{"compound": "Ti2NbVSi3Pd", "space_group": "Pmmm", "system": "2 + 2 superlattice", "method": "GGA-PBEsol", "mean atomic volume [A^3/atom]": 14.1}
{"compound": "MnCo3", "space_group": "Pm-3m", "method": "GGA-PBEsol", "remark": "doubtful", "mean atomic volume [A^3/atom]": 9.9}
{"compound": "trigonal H2CaCdO2Cl2", "space_group": "P3m1, No. 156", "system": "superlattice, 3/3 stacking", "method": "GGA-PBE", "mean atomic volume [A^3/atom]": 16.3}
{"compound": "monoclinic Zn2SeS", "space_group": "Cm, No. 8", "method": "DFT-LDA", "mean atomic volume [A^3/atom]": 20.2}
{"compound": "Pb2Sn2SeSTe2", "space_group": "Pm", "system": "2 + 2 superlattice", "method": "MACE-MPA-0 (machine-learned potential)", "mean atomic volume [A^3/atom]": 31.2}
{"compound": "trigonal Cd2SeTe", "space_group": "P3m1, No. 156", "method": "PET-OMat-S (machine-learned potential)", "mean atomic volume [A^3/atom]": 33.1}
{"compound": "hexagonal Hf2Br3Cl3", "space_group": "P-62m, No. 189", "method": "PBE+D3(BJ)", "remark": "doubtful", "mean atomic volume [A^3/atom]": 28.5}
{"compound": "trigonal YLuO3 (yttrium lutetium oxide)", "space_group": "P3m1, No. 156", "system": "superlattice, 3/3 stacking", "method": "GGA-PBE", "mean atomic volume [A^3/atom]": 13.2}